## KTh4Si5 [#63]
DFT (PBE) results
E_form: -0.5 eV per atom

## HfRe2 [P63/mmc]
DFT (PBE) results
V/N: 17 Å³ per atom

## LiTi2Ru3Si3 [#38]
DFT (PBEsol) results
density: 6.70 g/cm³
D(EF): 0.38 per eV per atom

## TlCu5Se3 [#11]
DFT (r2SCAN) results
net magnetic moment μ: 0.0 μB per atom

## 0.95-micron-thick AlGaSb2 with 1E15/cm³ doping
DFT (PBEsol) results
energy relative to the constituent binaries: 4.2 meV per atom

## BaAlO(BO3) [Pccn]
DFT (r2SCAN) results
net magnetic moment μ: 0.0 μB per atom

## TlRhSe2 [R-3m]
DFT (r2SCAN) results
E_form: -0.5 eV per atom

## cation-first InP/GaIn3As4 interface with GaIn3As4 under −1.7% strain
DFT (PBEsol) results
abs(ε_barrier): 0.00997 %